trigonal calcium nitride chloride (space group P-3m1) by HSE06@PBE → calculated smallest direct gap 3.556 eV
Ca2PbO4 (space group Pbam) by HSE06@PBE → calculated smallest direct gap 2.997 eV